Simulation summary

HfAuAl (F-43m) by optPBE-vdW (remark: doubtful) => hole mass (harmonic mean over directions) 1.061 m_e
CdSe (R3m) by DD-RSH-CAM => calculated band gap 1.90 eV [measured: CdSe (phase not stated): band gap = 1.7 eV (bulk macrocrystals)]
PbCdSe2 (R-3m), -1% uniaxial strain parallel to [0001] by AM05 => calculated smallest direct gap 0.700 eV
CoAlGe (P4/nmm), (110) in-plane biaxial strain of +2% by PBEsol => net magnetic moment 0.12 μB per atom
BaAgO4 (P-1) by r2SCAN (remark: without LO-TO splitting) => highest zone-center phonon frequency 1213 cm⁻¹
ZrZn2Ge (P4/mmm) by SCAN+rVV10 => formation energy -0.47 eV per atom
RbBrF6 (R-3m), +3% biaxial strain in the (10-10) plane by TM => calculated smallest direct gap 3.810 eV
La6As2Se3S (C2) by r2SCAN => lowest optical phonon at the zone centre (negative if imaginary) 79.82 cm⁻¹